{"formula": "Ge3Sn3N8", "sg": "C2", "xc": "r²SCAN", "computed largest energy gap near the Fermi level [eV]": 0.998, "computed E_LUMO − E_HOMO [eV]": 0.998}
{"formula": "TiSiC2", "sg": "R3m, #160", "case": "neutral Si-on-Ti antisite defect, supercell size: 28 atoms", "xc": "GGA-PBE", "computed largest energy gap near the Fermi level [eV]": 1.438, "computed E_LUMO − E_HOMO [eV]": 1.438}
{"formula": "ordered AlAs0.5Sb0.5", "sg": "P-4m2, #115", "case": "Cd-on-Al substitution, 1 out of 16", "xc": "r²SCAN", "computed largest energy gap near the Fermi level [eV]": 0.879, "computed E_LUMO − E_HOMO [eV]": 0.000}
{"formula": "PdSr2O3", "sg": "Immm, #71", "case": "Au-on-Pd substitution, 1 out of 5", "xc": "AM05", "remark": "doubtful: the moment doesn't fit the electron count, so bands are partly filled on this k-mesh", "computed largest energy gap near the Fermi level [eV]": 0.280, "computed E_LUMO − E_HOMO [eV]": 0.000}
{"formula": "ZnCd5S6", "sg": "P3m1, #156", "case": "neutral missing S atom (site 4 of 6), supercell size: 48 atoms", "xc": "HSE06@PBE", "computed largest energy gap near the Fermi level [eV]": 1.602, "computed E_LUMO − E_HOMO [eV]": 1.602}
{"formula": "ordered Si0.5Ge0.5", "sg": "Cm, #8", "case": "Ga-on-Si substitution (site 2 of 4), 1 out of 16", "xc": "AM05", "computed largest energy gap near the Fermi level [eV]": 0.436, "computed E_LUMO − E_HOMO [eV]": 0.000, "lab value": "Si0.5Ge0.5 (alloy, amorphous): optical gap = 1.43 eV (film, hydrogenated a-Si,Ge:H, about 50 at.% Ge, magnetron sputtered, Tauc plot)"}
{"formula": "Mg3ZnO4", "sg": "R-3m", "case": "neutral Zn-on-Mg antisite (site 2 of 2), 32-atom cell", "xc": "PBEsol0", "computed largest energy gap near the Fermi level [eV]": 5.656, "computed E_LUMO − E_HOMO [eV]": 5.656}
{"formula": "ordered Sb2S1.5Se0.5Te", "case": "Pb-on-Sb substitution (site 3 of 4) in a sheet, 1 out of 16", "xc": "r²SCAN", "computed largest energy gap near the Fermi level [eV]": 0.880, "computed E_LUMO − E_HOMO [eV]": 0.000}